Task: estimate the r2SCAN+rVV10 result for triclinic C₁₀H₁₂AgN₇O₃ (space group P1̄).
Answer: electron density of states mass 14 m_e, effective density of conduction states at 300 K 1.3e+21 per cm³, distance to the next conduction band 0.09 eV, hole mass 7.3 m_e, hole density of states mass 9.1 m_e and effective density of valence states at 300 K 6.8e+20 per cm³